Calculated properties

MoVSe4 [P-6m2] by r2SCAN+rVV10 => maximum local spin moment 1.119 μ_B
Al3PAs2 [I-4m2] by PET-OMat-S (machine-learned potential) => formation enthalpy -0.52 eV/atom
ordered In0.25Ga0.75P [R3m] by HSE06 => calculated Eg 1.97 eV
LaB6 [Pm-3m] by r²SCAN => bulk modulus 181 GPa; vs observed: bulk modulus 164 GPa (CaB6 type)